Q: What does r2SCAN give for Au8Pd4Ca (No. 139)?
A: The ρλ along the worst axis is 17.2 ×10⁻¹⁶ Ω m².

Q: What does r2SCAN give for Pt8YP2 (No. 12)?
A: The second-order elastic constant C11 is 257 GPa, the second-order elastic constant C12 is 179 GPa, the second-order elastic constant C13 is 166 GPa, the second-order elastic constant C22 is 263 GPa, the second-order elastic constant C23 is 158 GPa and the second-order elastic constant C33 is 250 GPa.